Simulation summary

Formula; Symmetry; System; Functional; Result
rock-salt TaC; Fm-3m; (100) surface; r2SCAN; adsorption energy of H by r2SCAN -0.03 eV
Sc₂Ir₃Al intermetallic; Cmmm; (100) facet; r2SCAN; surface energy 2.17 J/m2